Calculated properties

We ran r2SCAN+rVV10 on Sr2Pd3InSb4 (space group P-4m2) and found that its quadrupole coupling size (In) is 96.1 MHz and its highest NQR line (In) is 16.0 MHz.
We ran r²SCAN on the thallium titanium selenide TlTi5Se8 (space group C2/m) and found that its magnetisation is 0.15 T and its spin polarisation at Fermi level is 33 %.
We ran HSE on the cesium rubidium palladium oxide Cs2RbPdO2 (space group Pnnm) and found that its calculated least direct gap is 1.85 eV.
We ran r2SCAN+U on MnWO3F2 (space group Cmcm) and found that its distance to the next valence band of its spin is 0.00 eV.